Computed values

Ru4CaAs12 [Im-3]
functional: r²SCAN
unscreened Drude ħω_p: 1.64 eV
lowest-energy plasmon: 19.72 eV
fraction of incident sunlight absorbed by an opaque specimen: 57 %
visible light transmittance of a 10 nm film: 24 %
mean imaginary part of the interband dielectric function from 800 to 2500 nm: 15

CsBiHgBr6 [P312]
functional: r2SCAN+rVV10
average Bader volume per Cs atom: 40.4 Å3
average Bader volume per Bi atom: 22.2 Å3
average Bader volume per Hg atom: 21.2 Å3
average Bader volume per Br atom: 41.1 Å3

YTe2Se [Cmcm]
functional: r2SCAN+rVV10
EFG tensor eigenvalue Vzz for Y: -3.18 ×10²¹ V/m²
asymmetry parameter η of the Y EFG tensor: 0.01
EFG tensor eigenvalue Vzz for Se: -7.90 ×10²¹ V/m²
asymmetry parameter η of the Se EFG tensor: 0.22

Sc6BSe5 [C2/m]
functional: r²SCAN
dNN(Sc–B): 2.40 Å
dNN(Sc–Se): 2.70 Å